Simulation summary

| crystal | space group | method | remark | top optical phonon [cm-1] |
|---|---|---|---|---|
| AuBa<sub>2</sub>O<sub>4</sub> | I4/mmm, No. 139 | MACE-MPA-0 (machine-learned potential) | without LO-TO splitting | 474 |